DFT results

Compound  Symmetry  Case  Method  Surface energy per unit area [J/m²]
triclinic Li11CuMo6O24  P1  (10-1) surface  r2SCAN meta-GGA  0.46
orthorhombic DyScS3  Pnma  (001) surface  r²SCAN+rVV10  1.04
monoclinic BaSrTi2Si2O10  Pc  (11-1) surface  r2SCAN meta-GGA  0.94
tetragonal WSi  P4/mmm  (001) surface  r2SCAN meta-GGA  2.41
monoclinic Ag8Hg3HfSn3TcTe8Se8  C2  (001) surface  r²SCAN+rVV10  0.33
tetragonal RhIrP  P42/mmc  (111) surface  r2SCAN meta-GGA  2.10
MoO3  Pmc21  (210) surface  r2SCAN meta-GGA  0.20
Rb3Zr8W44Bi8  P4/mmm  (001) surface  r²SCAN+rVV10  0.06
cubic Tl3PaF8  Pm-3m  (211) surface  r2SCAN meta-GGA  0.17
triclinic LiScZr15O31  P1  (100) surface  r2SCAN meta-GGA  1.09
orthorhombic Nb2N3  Pnma  (301) surface  DFT-LDA  2.16
monoclinic CuHgSiPS2  C2/m  (110) surface  r2SCAN meta-GGA  0.14
CaPd2As2  Pccn  (011) surface  r2SCAN meta-GGA  0.73
hexagonal LiCu3  P63/mmc  (10-11) surface  r2SCAN meta-GGA  1.28
monoclinic Ba2Zr5N8  Cm  (112) surface  r2SCAN meta-GGA  0.87
orthorhombic Rb2LiTaO4  C2221  (111) surface  r2SCAN meta-GGA  0.23
tetragonal BaLa24As23  I4/mmm  (103) surface  r²SCAN+rVV10  0.87
triclinic Cu6Zn7Al4Se8S8  P1  (1-11) surface  r2SCAN meta-GGA  0.49
TaOI3  C2/m  (201) surface  r²SCAN+rVV10  0.18
monoclinic W3GaSi5  C2  (201) surface  r2SCAN meta-GGA  2.04
Pt2AgCd  R-3m  (10-17) surface  r²SCAN+rVV10  1.40
hexagonal Au2In3  P63/mmc  (10-11) surface  r2SCAN meta-GGA  0.75
orthorhombic ThMnB2  Pnma  (112) surface  r2SCAN meta-GGA  1.57
rhombohedral MnCo6Ni6B  R-3  (4-1-32) surface  r2SCAN meta-GGA  2.20